r²SCAN run on Pd4 Rh1 Sc5 (P4/mmm), biaxial ε∥ = +1%, (100) plane finished: unit cell dimension c = 16.59 Å, D_calc = 7.005 g/cm³, mean NN distance = 2.846 Å, shortest Rh nearest-neighbour distance = 2.817 Å, maximum first-shell bond length around rhodium = 2.817 Å, perpendicular strain ε⊥ along the (100) normal = -0.937 %
r²SCAN run on In2 O6 Sn1 Sr1 (R-3), biaxial ε∥ = +1%, (0001) plane finished: volume = 15.9 A^3/atom
PBEsol+DMFT run on Fe4 Ir1 Ti1 (F-43m), ε_[001] = +1.2%, uniaxial finished: maximum long-time d-shell magnetic moment in the paramagnetic phase = 1.137 μB, largest instantaneous d-electron local moment = 2.061 μB, quasiparticle mass renormalisation = 2.564
AM05 run on Al3 Hf2 Zn3 (Pmmm) finished: N(E) within ~0.2 eV of EF = 0.272 states/eV per atom
PBE0 run on Hg1 S1 Se1 Zn1 (R3m), biaxial ε∥ = +3%, (0001) plane finished: calculated energy band gap = 1.48 eV
HSE06+D3 run on F (R-3m), at 8 GPa (remark: doubtful: two programs disagree under rVV10) finished: calculated energy band gap = 5.29 eV
HSE run on Mo4 Nb2 Ti3 (P-3m1) finished: volume = 16.2 A^3/atom
GGA-PBEsol run on RbSbTe2 (R3m) (remark: doubtful) finished: direction-averaged optical dielectric constant = 13.30, long-wavelength index of refraction (isotropic average) = 3.647